Simulation summary

At the TASK level, interstitial H near the interface of SiO2 on the polar faces of 4H-SiC (model 3) (5.0 Å into the 4H-SiC from interface 1, the Si face, (0001), of 4H-SiC against SiO2, bonded to 1 C + 1 Si at charge +1, bonded to 4 Si at charge -1) (remark: one site in one model; a metastable level in HSE06; the same calculation in HSE06 missed its lab check) shows a transition level above valence band of 4H-SiC (+1/0) of 2.44 eV.